Compound	Symmetry	System	Theory	Average isomer shift relative to CaSnO3 or SnO2 [mm/s]
Cu2Sn3Cl8	C2/m	119Sn Mössbauer spectrum	r2SCAN+rVV10	4.37